Computed values

crystal	system	method	remark	segregation energy with respect to the identical defect in bulk silicon (negative = favourable) [eV]
diffusion of the interstitial H along the Σ5 (210)[001] symmetric tilt grain boundary in diamond-cubic Si	with charge 0	DD-PBE0	not checked against measurements; its electronic state is unsure	-0.37